Computed values

hafnium(IV) oxide (Pca2$_1$), La$_\text{Hf}$–N$_\text{O}$ pair, lowest-energy configuration for each charge state by HSE06 (remark: the supercell may bias an open shell's anisotropy; not checked against measurements) → defect level E(+2/+1) − E$_v$, hydrostatic strain with ΔV/V₀ = -1.5% 1.830 eV, defect level E(+2/+1) − E$_v$, hydrostatic strain with ΔV/V₀ = +1.5% 1.827 eV, thermodynamic transition level ε(+2/+1) relative to the valence band maximum under +2% biaxial strain in the (001) plane 1.774 eV, CTL (+2/+1) referenced to the valence band edge at -1% strain, uniaxial loading along [100] 1.817 eV, CTL (+2/+1) referenced to the valence band edge at +1% strain, uniaxial loading along [100] 1.836 eV
individual Sb adatom on the TiN(111) slab whose next-layer N sites are saturated with adsorbed NH by RPBE (remark: the same calculation in r2SCAN+rVV10 missed its lab check on barriers; it may desorb before it hops; it has partly or wholly broken a bond of the surface; an idealized termination) → ΔE$_{hop}$, easy direction 0.793 eV
non-crystalline Ga-Zn oxide of metal composition Ga:Zn = 1:5, Zn atom (bonded to 4 O at 1.91 to 2.05 Å), defect-free quenched configuration #7 by r²SCAN with semicore states (remark: such values missed their lab check; a learned potential made the glass) → QCC C_Q for Zn-67 23.3 MHz
reaction Mo(PhEt)2* → Mo(cyclo[C(CHCH3)CHCHCHCHCH])(PhEt)* + H* on Mo(110), PhEt: ethylbenzene by harmonic transition-state theory on RPBE//rev-vdW-DF2 (remark: an adsorbate's ring lies on the surface, and has nearly left its metal) → log10 of the reverse rate constant in s⁻¹ at 300 °C, per site at unit coverages -9.9
zinc-blende gallium monophosphide, Rh$_\text{Ga}$ center, charge +2, atom: P with 1 Rh at 2.27 Å and 3 Ga at 2.42 to 2.43 Å, 2.3 Å from the defect by r²SCAN ΔSCF (remark: such values missed their lab check, which had only other elements; one k-point can split like atoms by about 0.3 eV) → P 2p BE shift due to initial-state effects, relative to the perfect lattice 1.24 eV
Ir(Me-amd)(CO)2 adsorbed on Ir(111) precovered with 23.0 B per nm², 1.61 nm² cell, Me-amd: N,N'-dimethylacetamidinate by optB88-vdW//rev-vdW-DF2 (remark: the same calculation in rev-vdW-DF2 missed its lab check on clean surfaces; the layer has a lower arrangement that the search missed; the search may have missed a lower arrangement of the layer) → adsorption energy E$_{ads}$ (negative = bound) -3.19 eV
a 2-atom Pd cluster on α-cristobalite SiO2(101) with 4.9 F per nm², lowest form found, unreacted with the surface by rev-vdW-DF2 (remark: the same calculation in r2SCAN+rVV10 missed its lab check) → per-atom energy with the bulk metal as zero 3.02 eV, cohesive energy per atom of the adsorbed cluster, including its bonding to the surface, vs. free atoms (positive = bound) 1.00 eV
EtOH adsorbed on hydroxylated α-Al2O3(1-102), with 4.1 terminal OH and 4.1 bridging OH per nm², coverage 0.82 × 10¹⁴ cm⁻², molecular state by r²SCAN+rVV10 (remark: not checked against measurements) → adsorption energy (negative if bound) -1.90 eV
a single Cu adatom on Al(111) with Ge in a quarter of its top layer by transition-state theory on r²SCAN+rVV10 (remark: not checked against measurements; the adatom is metastable, as it's lower once it enters or rearranges the surface; the added element's arrangement is assumed) → single-path rate of place exchange between adatom and surface atom at 25 °C 3.4e+10 s⁻¹, single-path rate of place exchange between adatom and surface atom at 100 °C 8.1e+10 s⁻¹
4H-carborundum (P6$_3$mc), N$_\text{C}$–Si$_\text{C}$ pair, 4H polytype, charge 0, spin 1/2, on the hexagonal site of C and the quasi-cubic site of C, about Cs symmetry, nucleus: Si with 2 C at 1.87 Å, 1 N at 1.91 Å and 1 Si at 2.17 Å, with the most spin by r²SCAN on HSE06 geometries (remark: this charge is never the stable one) → ∫(ρ↑ − ρ↓) dV over the atom's Voronoi cell 0.183 electrons
gas-phase formation of SiI$_2$(CH$_3$)$_2$ and CH$_4$ from SiI(CH$_3$)$_3$ and HI by protonolysis by ωB97M-V//ωB97X-D3(BJ) → Eckart tunneling correction factor for the highest transition state at 100 °C 1, Eckart tunneling correction factor for the highest transition state at 200 °C 1, Eckart tunneling correction factor for the highest transition state at 300 °C 1, Eckart tunneling correction factor for the highest transition state at 400 °C 1
metallic silver (Fm$\bar{3}$m), substitutional Re solute on the Ag site at a coherent (111) twin boundary by RPBE on r²SCAN geometries (remark: not checked against measurements) → E$_{seg}$ at the site nearest the fault plane, negative for binding 0.047 eV, E$_{seg}$ at the most stable site near the fault, negative for binding 0.012 eV